r²SCAN run on C substituting for Si at the coincidence interface of B20 CoSi(001) with O-terminated α-quartz SiO2(0001), substituting for Si 1.2 Å from the interface plane, one solute atom per 1.54 nm², matched at 8:7 surface cells, rotated by 0°, SiO2 strained by 2.9% and 1.8% (remark: not checked against measurements; an idealized interface, with no sites tried inside the SiO2; the partner has distorted; the host has moments that may be an artifact; the interface was relaxed in a higher electronic state) finished: segregation energy from a substitutional site in bulk CoSi (negative if bound) = -2.00 eV
r²SCAN run on wurtzite AlN (P6_3mc), N_Al, trigonal C_3v center, charge q = +2 finished: mean distance from N to 4 N neighbours (for the defect's N) = 1.572 Å, net spin moment = 0 μB
r²SCAN run on amorphous InGaZnO4, Zn atom (bonded to 4 O; 2.88 Å from the defect) at interstitial H (charge -1; as H on metal; nearest metals Ga at 1.6 Å, Zn at 1.8 Å, Zn at 2.9 Å, Zn at 3.2 Å and Zn at 3.3 Å) (remark: not checked against measurements; a learned potential made the glass; the structure isn't a minimum in HSE06; usually not the lowest form at this charge; without the cell's charged background, about 0.2 eV higher per unit of positive charge; with the core hole its sign may differ) finished: initial-state Zn 1s binding-energy shift (relative to its element's mean in the defect-free film) = 0.39 eV, initial-state Zn 1s binding-energy shift (relative to the same atom without the defect) = -0.07 eV
r²SCAN + SOC run on MgCuSn (F-43m) (remark: not checked against measurements) finished: squared Drude plasma energy = 48.5 eV²
HSE run on an As dangling bond (backed by one As, one Ga and one In) with added H near the interface of Al2O3 on As-terminated In0.5Ga0.5As(001), 1.3 Å into the In0.5Ga0.5As from interface 2, the lower As-terminated (001) face of In0.5Ga0.5As against Al2O3 (remark: one site in one model; a lower structure may be missing; not checked against measurements) finished: binding energy (positive if bound) relative to interstitial H 9.1 Å into the In0.5Ga0.5As (Fermi level at the VBM of In0.5Ga0.5As) = 1.15 eV, binding energy (positive if bound) relative to interstitial H 9.1 Å into the In0.5Ga0.5As (Fermi level at mid-gap of In0.5Ga0.5As) = 1.15 eV, binding energy (positive if bound) relative to interstitial H 9.1 Å into the In0.5Ga0.5As (Fermi level at the CBM of In0.5Ga0.5As) = 1.15 eV
LAK ΔSCF on r²SCAN geometries run on TiN(001)/a-HfO2/TiN(001) stack with 5.2 extra O atoms per nm², O atom (bonded to 1 B at 1.38 Å and 2 Hf at 2.15 to 2.26 Å; bonded to the added B; 3.5 Å into the amorphous HfO2 from the electrode's outer plane) at interstitial B (2.4 Å into the amorphous HfO2 from the electrode's outer plane) in a stack (remark: atoms' shifts narrowly missed their lab check; one small model of the interface; the stack has a lower, rebuilt form; includes a wider rearrangement of the stack; the shift's zero is unsure by a few tenths of an eV) finished: core-level O 1s binding-energy shift (relative to the mean line 3 to 5.5 Å from the metal in the amorphous HfO2 without the defect) = 1.50 eV
CCSD(T)//ωB97X-D3(BJ) run on electron-impact fragmentation of ClF3 gas into the cation ClF2⁺ and the atomic anion F⁻ (remark: not checked against measurements) finished: thermochemical threshold energy at 0 K = 9.33 eV
r²SCAN run on amorphous indium gallium zinc oxide with an atomic ratio of In:Ga:Zn = 2:3:1, In atom (bonded to 6 O; to 5 O without the defect; 3.51 Å from the defect) at an O vacancy holding two H (charge +2; as one H on metal and a hydroxyl; the missing O was bonded to 2 In, 1 Ga and 1 Zn; nearest metals Ga at 1.8 Å, In at 2.2 Å, Zn at 2.5 Å, In at 2.5 Å and In at 3.6 Å) (remark: such values missed their lab check, which had only other elements; a learned potential made the glass) finished: quadrupole coupling C_Q of ¹¹⁵In = 373 MHz, field-gradient asymmetry η = 0.28
B2GP-PLYP-D3(BJ)//ωB97X-D3(BJ) run on gas-phase ion-pair formation e⁻ + MoMe(CO)2 → Mo(CO)2⁺ + CH3⁻ + e⁻ (remark: not checked against measurements) finished: thermochemical threshold energy at 0 K = 9.74 eV
LAK run on Mg on Si's site in a stack of amorphous SiO2 between Mo(110) electrodes with 1.8 more O per nm², 3.2 angstrom from the electrode's outer atomic plane at interface no. 1, inside non-crystalline SiO2, bonding partners 4 O, 8.9×10¹³ per square centimetre (remark: one site in one model; includes another atom's leaving its site; includes a wider rearrangement of the stack; not checked against measurements) finished: formation energy at the electrode's Fermi level (against hcp Mg and Si) = -2.33 eV
ωB97M-V//PBE0-D3(BJ) run on gas-phase reaction AsH2(NMe2) → AsH3 + MeN=CH2 (remark: not checked against measurements) finished: reaction enthalpy at 298 K = 61.5 kJ/mol, Gibbs energy of reaction at 298 K and 1 bar = 17 kJ/mol, Gibbs energy of reaction at 500 K and 1 bar = -14 kJ/mol, Gibbs energy of reaction at 700 K and 1 bar = -43 kJ/mol
CCSD(T)//ωB97X-D3(BJ) run on gas-phase DEA reaction MoO(NH2) + e⁻ → Mo(NH2)⁻ + O (remark: not checked against measurements; some of this molecule's thresholds have a large triples correction) finished: thermochemical threshold energy at 0 K = 6.00 eV
DD-PBE0 on r²SCAN geometries run on Zn_i in Si-rich a-SiN:H with 13 at.% H, lowest-energy site per supercell, averaged over supercells (remark: not checked against measurements; the glass is a bond-switching model) finished: transition level above valence band (+2/0) = 1.22 eV
optB88-vdW//rev-vdW-DF2 run on CCHCHCHCC on Al-terminated Al3Ti(110) (remark: the same calculation in rev-vdW-DF2 missed its lab check) finished: formation energy (against CH4(g) and H2(g)) = 8.00 eV
r²SCAN+rVV10 run on clean W(110), full inhibitor layer of FC6H4NH2 (bound by FC6H4NH2 → C6H5NF* + ½ H2), in-plane cell area 1.48 nm², areal density of 2.7 molecules/nm² finished: mean length of the N-W bonds to the surface = 2.19 Å, mean length of the C-W bonds to the surface = 2.40 Å, mean Bader charge of a molecule's largest adsorbed fragment = -1.65 e, change in the cell's dipole moment from the uninhibited surface (positive if its positive end points outward) = 0.93 e Å
harmonic transition-state theory on RPBE//rev-vdW-DF2 run on Langmuir–Hinshelwood reaction NH3* + I* → NH2* + HI* on the Si termination of IrSi(011) (axis convention b < a < c) finished: log10 of the forward rate constant in s⁻¹ (200 °C, per site at unit coverages) = -3.2, log10 of the forward rate constant in s⁻¹ (300 °C, per site at unit coverages) = -0.3, log10 of the forward rate constant in s⁻¹ (400 °C, per site at unit coverages) = 1.7, log10 of the backward rate constant in s⁻¹ (300 °C, per site at unit coverages) = 10.3
TASK on r²SCAN geometries run on hexagonal SiC (4H, P6₃mc) containing 7.6×10²⁰ N atoms/cm³ in place of 1.56% of the Si atoms, periodically repeated neutral dopants, k site coordinated by 4 C, r2SCAN lattice constants of the pristine host, site symmetry m, no SOC (remark: not checked against measurements; another form is close in energy, and other methods may prefer it; other states lie between the host-like edges) finished: theoretical gap between the doped cell's filled and empty bands (at the sampled k-points) = 0.854 eV
r²SCAN+rVV10 run on H2S on clean Si0.5Ge0.5(100)-p(2×2) with buckled dimers, molecular adsorption, coverage 0.82 nm⁻² (remark: one random arrangement of the alloy; at best metastable, as a reacted form is lower in r2SCAN+rVV10) finished: deformation energy of the surface = 0.19 eV, deformation energy of the adsorbate = 0.03 eV, interaction energy of the deformed adsorbate and surface = -1.21 eV, nonlocal dispersion term of the adsorption energy = -0.15 eV, zero-point energy change on adsorption = 0.07 eV, highest harmonic wavenumber of the adsorbate = 2504 cm-1
ωB97M-V/SMD//B3LYP-D4 run on the aqueous cleavage of the Ga-N bond of Ga(OH)2(H2O)-NHGa(OH)2(H2O) (a cluster model of GaN) by H2PO4⁻, 3 further explicit waters, etchant at 1 mol/L, a path on which the metal first binds the new group (remark: this method missed its lab check; includes the metal's uptake of water; the metal may hold too few waters; forms with a further bridge, which can be much lower, were left out) finished: electronic energy of the reactant complex relative to the separated reactants = -85.7 kJ/mol, electronic energy of the first transition state relative to the separated reactants (Ga-O forms) = -68.0 kJ/mol, electronic energy of the intermediate relative to the separated reactants (with the bond whole and a new group other than water on the metal) = -106.8 kJ/mol, electronic energy of the second transition state relative to the separated reactants (Ga-N breaks) = -55.3 kJ/mol, electronic energy of the product complex relative to the separated reactants = -108.0 kJ/mol
harmonic transition-state theory on RPBE//rev-vdW-DF2 run on reaction Ni(acac)2* → Ni(CH3C(O)CC(CH3)O)(acac)* + H* on Al/Ni-terminated NiAl(110) precovered with 21.9 Ni per nm², 1.64 nm² cell, acac: acetylacetonate (remark: the program warned about an electronic state; the surface itself rearranges; may include the slab's own magnetism; may be too fast, as any rise to the separated fragments isn't counted) finished: log10 of the forward rate constant in s⁻¹ (200 °C) = -3.1, log10 of the forward rate constant in s⁻¹ (300 °C) = -0.4, log10 of the forward rate constant in s⁻¹ (400 °C) = 1.6
r²SCAN + one-dimensional multiphonon theory with HSE06 coupling run on monoclinic HfO2 (P2_1/c), As_Hf, N↑ − N↓ equivalent to 1 μB at q = 0 and 0 μB at q = -1 (remark: one charge is never the lowest (negative U); the host also self-traps holes; from an extrapolated curve; other routes probably dominate; near or past the s-wave limit, so it only shows fast capture; such values missed their lab check badly, and real capture can be far faster) finished: direct multiphonon capture cross-section at 300 K (hole capture at charge -1) = 3.6e-14 cm²
transition-state theory on rev-vdW-DF2//r²SCAN+rVV10 run on pristine (100) surface of TiN, reaction Ru(chd)(CO)3 → Ru(chd)(CO)2* + CO* (Ru(chd)(CO)3 = tricarbonyl(1,3-cyclohexadiene)ruthenium) at a full inhibitor layer of butanal (bound by butanal → C4H7O* + ½ H2; 5.6 per nm²), less one molecule per cell,, 1.78 nm² periodic slab, gas held at 10 Pa (remark: not checked against measurements; its electronic state is in doubt; with estimated vibrations) finished: log10 of the rate constant of the reaction from the adsorbed state in s⁻¹ (250 °C) = -8.5
r²SCAN run on amorphous indium-zinc oxide (5:1 In:Zn), O atom (neighbours In at 2.05 Å (which has 4 O), In at 2.06 Å (6 O), In at 2.07 Å (6 O); 2.53 Å from the defect) at interstitial H (charge -1; as H on metal; nearest metals Zn at 1.6 Å, In at 1.9 Å, In at 2.9 Å, Zn at 3.1 Å and In at 3.5 Å) (remark: not checked against measurements; a learned potential made the glass; usually not the lowest form at this charge; without the cell's charged background, about 0.2 eV higher per unit of positive charge; with the core hole its sign may differ) finished: initial-state O 1s binding-energy shift (relative to its element's mean in the defect-free film) = -0.59 eV, initial-state O 1s binding-energy shift (relative to the same atom without the defect) = -0.72 eV
r²SCAN run on amorphous indium-gallium oxide (1:5 In:Ga), Ga atom (bonded to 4 O; 3.43 Å from the defect) at an O vacancy holding one H (charge +1; as H on metal; the missing O was bonded to 3 Ga; nearest metals Ga at 1.9 Å, Ga at 2.1 Å, Ga at 2.3 Å, In at 3.0 Å and Ga at 3.4 Å) (remark: not checked against measurements; a learned potential made the glass; without the cell's charged background, about 0.2 eV higher per unit of positive charge; with the core hole its sign may differ) finished: initial-state Ga 1s binding-energy shift (relative to its element's mean in the defect-free film) = 0.17 eV, initial-state Ga 1s binding-energy shift (relative to the same atom without the defect) = 0.22 eV